Computed values

Within PBEsol, the Mn-decorated Σ19 (331)[1-10] symmetric tilt GB in face-centred cubic Cu (0.9 solute atoms per nm²) (remark: the same calculation in r2SCAN missed its lab check) is found to have a min. E_seg, E(most stable segregation site) − E(most stable site in bulk Cu) of -0.16 eV.